Calculated properties

Ti2CuIn (P4/mmm) by r2SCAN -> occupation n_5p per In atom 2.5, occupied In 5p band center relative to the Fermi level -3.24 eV
Hf5NbRu4 (P4/mmm, No. 123) by r2SCAN -> ρλ product along the least favorable axis 33.6 ×10⁻¹⁶ Ω m²